Computed values

thermal-mode ALD of Mo3Si, step 1 Mo(CO)6, step 2 SiH3CH3, on the Si-terminated Mo3Si(110) growth surface, doses: 10 Pa for 2 s then 100 Pa for 10 s, with 5 s purges by a mean-field microkinetic model on optB88-vdW//rev-vdW-DF2 (worse than guessing on published processes) (remark: this model missed its lab check; growth from the precursor alone may be false; the model has no sink for the precursor's carbon, so any that stays limits growth; saturation is unsure, as dense layers rebuild the surface; no growth of Mo3Si, with solid C favoured; that may be false, as this functional puts deposition too far uphill) → net Mo growth per cycle at 100 °C 0.00 atoms/nm², net Si growth per cycle at 100 °C 0.00 atoms/nm²